{"formula": "Hf₃S₄Te₂", "sg": "P3m1", "xc": "HSE06+D3(BJ)", "remark": "doubtful: it includes the strain energy of another functional's geometry", "formation energy from the elements [eV/atom]": -1.54}
{"formula": "Co₄Pt", "sg": "I4/m", "case": "moments aligned in the same direction", "xc": "LDA", "electronic DOS in a window of about ±0.4 eV centered on the Fermi energy [states/eV per atom]": 1.320, "degree of spin polarisation around E_F [%]": -29.70, "largest local magnetic moment (spin contribution) [μB]": 1.550}